Calculations on V5SiB2 (I4/mcm, no. 140) with r2SCAN yield a colour CIELAB (L*) of 77, a colour CIELAB (a*) of 3, a colour CIELAB (b*) of 1 and a colour CIELAB (C*) of 3.
With r2SCAN, we obtain for SrRuIrAs2 (I-4m2, no. 119) a colour CIELAB (L*) of 71, a colour CIELAB (a*) of 4, a colour CIELAB (b*) of 2 and a colour CIELAB (C*) of 5.